DFT-PBEsol predicts that La4AgAuGe4 (space group No. 8) has an average volume per atom of 24.2 Å3/atom.
DFT-PBEsol predicts that wolframite-type NiMoO4 (magnetic configuration: parallel) has a magnetic moment of 0.33 μB/atom.
PBEsol+SOC gives RuO2 (space group P42/mnm) (+4.5% shear strain between [100] and [001]) a density of states within about 0.2 eV of the Fermi energy of 0.597 states/eV per atom.
hybrid DFT (HSE06) gives Li2CaPbCl6 (space group R3) (+1.5% uniaxial strain along [0001]) a calculated lowest direct band-gap energy E_dir of 5.341 eV, a ΔE vs. the undeformed cell of 0.268 meV atom⁻¹ and an applied uniaxial stress (σ > 0 for tension) of 0.325 GPa.